Computed values

compound; space group; method; result
C15 V2Ta; -; PBE; "m_spin(Ta) 0.00 Bohr magnetons; m_spin(V) 0.00 Bohr magnetons"
monoclinic TaCl3; C2/m, No. 12; SCAN; m_spin(Ta) 0.00 Bohr magnetons